Computed values

[PBEsol ΔSCF on HSE06 geometries] Al₂O₃/GaN(0001), O atom (bonded to 1 H at 0.99 Å and 2 Al at 1.86 to 1.87 Å; bonded to the added H; 1.3 Å into the amorphous Al2O3 from the interface at the N face (000-1) of GaN) at interstitial H (charge +1; 2.1 Å into the amorphous Al2O3 from the interface at the N face (000-1) of GaN) in a stack (remark: atoms' shifts narrowly missed their lab check; one small model of the interface; the glass has partly ordered; includes a wider rearrangement of the stack): O 1s binding energy shift relative to the average inside the defect-free amorphous Al₂O₃ = 1.81 eV, O 1s initial-state shift with respect to the average binding energy in the interior of the amorphous Al₂O₃ without the defect = 1.80 eV, O 1s CLS, screening part (ref. mean line inside defect-free a-Al₂O₃) = 0.01 eV
[LAK ΔSCF on r2SCAN geometries] In₂O₃ in the amorphous state, O atom (neighbours In at 2.00 Å (which has 5 O), In at 2.07 Å (5 O), In at 2.12 Å (5 O)), quenched structure 5, no defects (remark: not checked against measurements; a learned potential made the glass): oxygen 1s core-level binding energy minus its mean value in the film without defects = -0.06 eV